Calculations on an In atom (bonded to 5 O and 1 H; to 5 O without the defect; 1.98 Å from the defect) at interstitial H (charge -1; as H on metal; nearest metals In at 1.9 Å, In at 2.0 Å, Ga at 3.2 Å, Ga at 3.3 Å and Ga at 3.4 Å) in InGaZnO4 with an amorphous structure with r²SCAN (remark: such values missed their lab check, which had only other elements; a learned potential made the glass; usually not the lowest form at this charge; includes a lasting rearrangement of the glass) yield a ¹¹⁵In quadrupole coupling C_Q (eQV_zz/h) of 244 MHz and a ηQ of 0.29.
Calculations on an In atom (bonded to 6 O at 2.14 to 2.29 Å) in amorphous In-Zn oxide (In:Zn = 5:1) (defect-free, quenched sample 1) with r²SCAN (remark: such values missed their lab check, which had only other elements; a learned potential made the glass) yield a ¹¹⁵In quadrupole coupling C_Q (eQV_zz/h) of 211 MHz and a ηQ of 0.64.
With HSE06 on r²SCAN geometries, we obtain for an In atom (bonded to 6 O; 3.92 Å from the defect) at an O vacancy (charge 0; the missing O was bonded to 4 In; nearest metals In at 1.6 Å, In at 2.0 Å, In at 2.2 Å, In at 2.6 Å and Ga at 3.7 Å) in amorphous In-Ga-Zn-O (In:Ga:Zn = 4:1:1) (remark: such values missed their lab check, which had only other elements; a learned potential made the glass; it may ionize in a larger cell) a ¹¹⁵In quadrupole coupling C_Q (eQV_zz/h) of 274 MHz.
Calculations on an In atom (bonded to 5 O; 3.96 Å from the defect) at interstitial H (charge -1; as a hydroxyl; nearest metals Ga at 2.6 Å, In at 2.6 Å, In at 2.6 Å, In at 2.7 Å and In at 3.2 Å) in amorphous indium gallium oxide with an atomic In:Ga ratio of 1:1 with HSE06 on r²SCAN geometries (remark: such values missed their lab check, which had only other elements; a learned potential made the glass; it may ionize in a larger cell; metals trap two of the electrons, and in HSE06 such forms are almost never as stable as charge +1) yield a ¹¹⁵In quadrupole coupling C_Q (eQV_zz/h) of 460 MHz.
Calculations on an In atom (bonded to 5 O; 2.86 Å from the defect) at interstitial H (charge -1; as a hydroxyl; nearest metals Zn at 2.3 Å, Ga at 2.4 Å, In at 2.6 Å, In at 2.6 Å and In at 2.9 Å) in amorphous In-Ga-Zn-O (In:Ga:Zn = 10:1:1) with LAK on r²SCAN geometries (remark: such values missed their lab check, which had only other elements; a learned potential made the glass; it may ionize in a larger cell; metals trap two of the electrons, and in HSE06 such forms are almost never as stable as charge +1; includes a lasting rearrangement of the glass) yield a ¹¹⁵In quadrupole coupling C_Q (eQV_zz/h) of 202 MHz.
With r²SCAN with semicore states, we obtain for an In atom (bonded to 6 O at 2.09 to 2.31 Å) in amorphous In-Ga-Zn-O (In:Ga:Zn = 3:1:2) (melt-quench model no. 1, without defects) (remark: such values missed their lab check, which had only other elements; a learned potential made the glass) a ¹¹⁵In quadrupole coupling C_Q (eQV_zz/h) of 231 MHz.
With HSE06 on r²SCAN geometries, we obtain for an In atom (bonded to 5 O; 3.97 Å from the defect) at interstitial H (charge -1; as a hydroxyl; nearest metals Zn at 2.3 Å, Zn at 2.4 Å, Ga at 2.5 Å, Ga at 2.6 Å and In at 2.6 Å) in amorphous In-Ga-Zn-O (In:Ga:Zn = 3:1:1) (remark: such values missed their lab check, which had only other elements; a learned potential made the glass; it may ionize in a larger cell; metals trap two of the electrons, and in HSE06 such forms are almost never as stable as charge +1) a ¹¹⁵In quadrupole coupling C_Q (eQV_zz/h) of -110 MHz.
With LAK on r²SCAN geometries, we obtain for an In atom (bonded to 5 O; to 6 O without the defect; 2.46 Å from the defect) at an O vacancy (charge +2; the missing O was bonded to 2 In and 2 Zn; nearest metals Zn at 2.3 Å, In at 2.5 Å, Zn at 2.6 Å, In at 3.1 Å and In at 3.3 Å) in amorphous In-Ga-Zn-O (In:Ga:Zn = 4:2:3) (remark: such values missed their lab check, which had only other elements; a learned potential made the glass) a ¹¹⁵In quadrupole coupling C_Q (eQV_zz/h) of 315 MHz.
Calculations on an In atom (bonded to 6 O; 3.90 Å from the defect) at an O vacancy holding one H (charge -1; as H on metal; the missing O was bonded to 3 In and 1 Ga; nearest metals In at 1.8 Å, In at 2.4 Å, Ga at 2.6 Å, In at 3.5 Å and In at 3.6 Å) in amorphous In-Ga-Zn-O (In:Ga:Zn = 2:1:1) with LAK on r²SCAN geometries (remark: such values missed their lab check, which had only other elements; a learned potential made the glass; it may ionize in a larger cell; metals trap two of the electrons, and in HSE06 such forms are almost never as stable as charge +1; includes a lasting rearrangement of the glass) yield a ¹¹⁵In quadrupole coupling C_Q (eQV_zz/h) of 229 MHz.
With r²SCAN with semicore states, we obtain for an In atom (bonded to 6 O at 2.11 to 2.31 Å) (the 2nd highest in coupling of 3 such) in amorphous In2O3 (defect-free, quenched sample 3) (remark: such values missed their lab check, which had only other elements; a learned potential made the glass; the sign means little, as η is near 1) a ¹¹⁵In quadrupole coupling C_Q (eQV_zz/h) of 214 MHz.
Calculations on an In atom (with a share of the trapped electrons; neighbours O at 2.13, 2.20, 2.22, 2.28 and 2.59 Å; nearest metal In at 2.87 Å; 2.07 Å from the defect) at an O vacancy (charge 0; the missing O was bonded to 2 In and 2 Ga; nearest metals In at 2.1 Å, In at 2.1 Å, Ga at 2.1 Å, Ga at 2.4 Å and In at 3.5 Å) in amorphous In-Ga-Zn-O (In:Ga:Zn = 3:2:1) with LAK on r²SCAN geometries (remark: such values missed their lab check, which had only other elements; a learned potential made the glass) yield a ¹¹⁵In quadrupole coupling C_Q (eQV_zz/h) of -249 MHz and a ηQ of 0.67.
With HSE06 on r²SCAN geometries, we obtain for an In atom (bonded to 5 O; 2.50 Å from the defect) at interstitial H (charge +1; as a hydroxyl; nearest metals In at 2.5 Å, In at 2.7 Å, In at 2.7 Å, Ga at 2.8 Å and Ga at 2.9 Å) in amorphous indium gallium oxide with an atomic In:Ga ratio of 3:1 (remark: such values missed their lab check, which had only other elements; a learned potential made the glass; includes a lasting rearrangement of the glass) a ¹¹⁵In quadrupole coupling C_Q (eQV_zz/h) of -287 MHz.
Calculations on an In atom (bonded to 5 O at 2.08 to 2.26 Å) in amorphous In-Ga-Zn-O (In:Ga:Zn = 5:1:6) (melt-quench model no. 4, without defects) with LAK on r²SCAN geometries (remark: such values missed their lab check, which had only other elements; a learned potential made the glass; the sign means little, as η is near 1) yield a ¹¹⁵In quadrupole coupling C_Q (eQV_zz/h) of 135 MHz.